Task: estimate the r2SCAN result for YLuHgO2 (I4mm) (on the lattice of YLuAgO2).
Answer: mean density of states in a window of roughly ±0.2 eV centred on E<sub>F</sub> 0.209 states/eV per atom